Computed values

Compound, Space group, Theory, Result
TmCuSn, P63/mmc, r2SCAN meta-GGA, main component V_zz of the EFG tensor at Cu 3.42 ×10²¹ V/m²; (V_xx − V_yy)/V_zz at the Cu site 0.00; Cu quadrupolar coupling constant C_Q (absolute value) 18.2 MHz; Cu NQR frequency ν_NQR (highest line) 9.09 MHz; main component V_zz of the EFG tensor at Sn 4.34 ×10²¹ V/m²; (V_xx − V_yy)/V_zz at the Sn site 0.00
orthorhombic MgCu2P4, Fddd, r2SCAN meta-GGA, main component V_zz of the EFG tensor at Mg 1.66 ×10²¹ V/m²; (V_xx − V_yy)/V_zz at the Mg site 0.11; Mg quadrupolar coupling constant C_Q (absolute value) 7.97 MHz; Mg NQR frequency ν_NQR (highest line) 2.38 MHz; main component V_zz of the EFG tensor at Cu 2.61 ×10²¹ V/m²; (V_xx − V_yy)/V_zz at the Cu site 0.05
triclinic C16H14Cl3N3O, P-1, r2SCAN+rVV10, main component V_zz of the EFG tensor at O -13.7 ×10²¹ V/m²; (V_xx − V_yy)/V_zz at the O site 0.79; O quadrupolar coupling constant C_Q (absolute value) 8.50 MHz; O NQR frequency ν_NQR (highest line) 2.33 MHz
monoclinic RhPt3B2, Pm, r2SCAN meta-GGA, main component V_zz of the EFG tensor at Rh 2.71 ×10²¹ V/m²; (V_xx − V_yy)/V_zz at the Rh site 0.47
orthorhombic YPd2Ge, Pnma, r2SCAN meta-GGA, main component V_zz of the EFG tensor at Ge 5.08 ×10²¹ V/m²; (V_xx − V_yy)/V_zz at the Ge site 0.73; Ge quadrupolar coupling constant C_Q (absolute value) 24.1 MHz; Ge NQR frequency ν_NQR (highest line) 3.83 MHz
rhombohedral RbBe2UCl8, R-3, r2SCAN+U, main component V_zz of the EFG tensor at Rb 2.03 ×10²¹ V/m²; (V_xx − V_yy)/V_zz at the Rb site 0.00; Rb quadrupolar coupling constant C_Q (absolute value) 6.56 MHz; Rb NQR frequency ν_NQR (highest line) 3.28 MHz; main component V_zz of the EFG tensor at Be -0.38 ×10²¹ V/m²; (V_xx − V_yy)/V_zz at the Be site 0.00
Sc6Sb5Te, C2/m, r2SCAN+rVV10, main component V_zz of the EFG tensor at Te -0.38 ×10²¹ V/m²; (V_xx − V_yy)/V_zz at the Te site 0.39
orthorhombic CaY2Cu2AgIn3, Amm2, r2SCAN meta-GGA, main component V_zz of the EFG tensor at Ca -0.89 ×10²¹ V/m²; (V_xx − V_yy)/V_zz at the Ca site 0.01; Ca quadrupolar coupling constant C_Q (absolute value) 0.875 MHz; Ca NQR frequency ν_NQR (highest line) 0.188 MHz; main component V_zz of the EFG tensor at Y 1.77 ×10²¹ V/m²; (V_xx − V_yy)/V_zz at the Y site 0.07
monoclinic CsAcSnS3, P21/m, r2SCAN+rVV10, main component V_zz of the EFG tensor at Cs -6.62 ×10²¹ V/m²; (V_xx − V_yy)/V_zz at the Cs site 0.34; Cs quadrupolar coupling constant C_Q (absolute value) 0.549 MHz; Cs NQR frequency ν_NQR (highest line) 0.116 MHz; main component V_zz of the EFG tensor at Ac 19.4 ×10²¹ V/m²; (V_xx − V_yy)/V_zz at the Ac site 0.72
hexagonal Hf5Si3, P63/mcm, r2SCAN meta-GGA, main component V_zz of the EFG tensor at Si 2.98 ×10²¹ V/m²; (V_xx − V_yy)/V_zz at the Si site 0.59
ZnNiF4, C2/c, r2SCAN+U, main component V_zz of the EFG tensor at Zn -3.95 ×10²¹ V/m²; (V_xx − V_yy)/V_zz at the Zn site 0.53; Zn quadrupolar coupling constant C_Q (absolute value) 11.6 MHz; Zn NQR frequency ν_NQR (highest line) 3.33 MHz; main component V_zz of the EFG tensor at Ni -0.69 ×10²¹ V/m²; (V_xx − V_yy)/V_zz at the Ni site 0.77
Sc2MgNi3, P4/mmm, r2SCAN meta-GGA, main component V_zz of the EFG tensor at Sc 0.16 ×10²¹ V/m²; (V_xx − V_yy)/V_zz at the Sc site 0.00; Sc quadrupolar coupling constant C_Q (absolute value) 0.845 MHz; Sc NQR frequency ν_NQR (highest line) 0.181 MHz; main component V_zz of the EFG tensor at Mg -0.05 ×10²¹ V/m²; (V_xx − V_yy)/V_zz at the Mg site 0.00
rhombohedral LaMg2Cu2Ge2, R-3m, r2SCAN meta-GGA, main component V_zz of the EFG tensor at La 1.05 ×10²¹ V/m²; (V_xx − V_yy)/V_zz at the La site 0.00; La quadrupolar coupling constant C_Q (absolute value) 5.22 MHz; La NQR frequency ν_NQR (highest line) 1.12 MHz; main component V_zz of the EFG tensor at Mg 0.38 ×10²¹ V/m²; (V_xx − V_yy)/V_zz at the Mg site 0.00
orthorhombic LaMg14Ni, Amm2, r2SCAN meta-GGA, main component V_zz of the EFG tensor at La 5.01 ×10²¹ V/m²; (V_xx − V_yy)/V_zz at the La site 0.00; La quadrupolar coupling constant C_Q (absolute value) 24.9 MHz; La NQR frequency ν_NQR (highest line) 5.34 MHz; main component V_zz of the EFG tensor at Ni 2.94 ×10²¹ V/m²; (V_xx − V_yy)/V_zz at the Ni site 0.56
monoclinic MgCo3MnO8, C2, r2SCAN+U, main component V_zz of the EFG tensor at Mg -1.28 ×10²¹ V/m²; (V_xx − V_yy)/V_zz at the Mg site 0.92; Mg quadrupolar coupling constant C_Q (absolute value) 6.14 MHz; Mg NQR frequency ν_NQR (highest line) 1.64 MHz; main component V_zz of the EFG tensor at Mn 1.65 ×10²¹ V/m²; (V_xx − V_yy)/V_zz at the Mn site 0.39
orthorhombic FrCuPaS3, Cmcm, r2SCAN+rVV10, main component V_zz of the EFG tensor at Fr 17.4 ×10²¹ V/m²; (V_xx − V_yy)/V_zz at the Fr site 0.84; main component V_zz of the EFG tensor at Cu 0.64 ×10²¹ V/m²; (V_xx − V_yy)/V_zz at the Cu site 0.79; Cu quadrupolar coupling constant C_Q (absolute value) 3.40 MHz; Cu NQR frequency ν_NQR (highest line) 1.87 MHz
tetragonal LaZr2Ag, P4mm, r2SCAN meta-GGA, main component V_zz of the EFG tensor at La -20.6 ×10²¹ V/m²; (V_xx − V_yy)/V_zz at the La site 0.00; La quadrupolar coupling constant C_Q (absolute value) 102 MHz; La NQR frequency ν_NQR (highest line) 22.0 MHz; main component V_zz of the EFG tensor at Ag -4.51 ×10²¹ V/m²; (V_xx − V_yy)/V_zz at the Ag site 0.00
triclinic RbBiSn2Cl8, P-1, r2SCAN+rVV10, main component V_zz of the EFG tensor at Rb -5.11 ×10²¹ V/m²; (V_xx − V_yy)/V_zz at the Rb site 0.36; Rb quadrupolar coupling constant C_Q (absolute value) 16.5 MHz; Rb NQR frequency ν_NQR (highest line) 8.43 MHz; main component V_zz of the EFG tensor at Bi -11.8 ×10²¹ V/m²; (V_xx − V_yy)/V_zz at the Bi site 0.57
monoclinic AgZrTeO6, C2/c, r2SCAN meta-GGA, main component V_zz of the EFG tensor at Te 5.62 ×10²¹ V/m²; (V_xx − V_yy)/V_zz at the Te site 0.07
rhombohedral LaCu2Zn, R-3m, r2SCAN meta-GGA, main component V_zz of the EFG tensor at La -4.52 ×10²¹ V/m²; (V_xx − V_yy)/V_zz at the La site 0.00; La quadrupolar coupling constant C_Q (absolute value) 22.5 MHz; La NQR frequency ν_NQR (highest line) 4.82 MHz; main component V_zz of the EFG tensor at Cu 7.99 ×10²¹ V/m²; (V_xx − V_yy)/V_zz at the Cu site 0.00
orthorhombic TiTa6Nb, Amm2, r2SCAN meta-GGA, main component V_zz of the EFG tensor at Ti -0.46 ×10²¹ V/m²; (V_xx − V_yy)/V_zz at the Ti site 0.27; Ti quadrupolar coupling constant C_Q (absolute value) 2.77 MHz; Ti NQR frequency ν_NQR (highest line) 0.589 MHz; main component V_zz of the EFG tensor at Nb -2.94 ×10²¹ V/m²; (V_xx − V_yy)/V_zz at the Nb site 0.15
orthorhombic Rb5KF7, Cmcm, r2SCAN meta-GGA, main component V_zz of the EFG tensor at K 4.08 ×10²¹ V/m²; (V_xx − V_yy)/V_zz at the K site 0.95; K quadrupolar coupling constant C_Q (absolute value) 5.95 MHz; K NQR frequency ν_NQR (highest line) 3.40 MHz
orthorhombic Ba2MgThS5, Cmc21, r2SCAN+rVV10, main component V_zz of the EFG tensor at Mg 1.80 ×10²¹ V/m²; (V_xx − V_yy)/V_zz at the Mg site 0.28; Mg quadrupolar coupling constant C_Q (absolute value) 8.66 MHz; Mg NQR frequency ν_NQR (highest line) 2.56 MHz; main component V_zz of the EFG tensor at Th 16.3 ×10²¹ V/m²; (V_xx − V_yy)/V_zz at the Th site 0.68
tetragonal Ca2Pd2AgAu5, P4/mbm, r2SCAN meta-GGA, main component V_zz of the EFG tensor at Ca -2.16 ×10²¹ V/m²; (V_xx − V_yy)/V_zz at the Ca site 0.60; Ca quadrupolar coupling constant C_Q (absolute value) 2.13 MHz; Ca NQR frequency ν_NQR (highest line) 0.438 MHz; main component V_zz of the EFG tensor at Pd -9.64 ×10²¹ V/m²; (V_xx − V_yy)/V_zz at the Pd site 0.42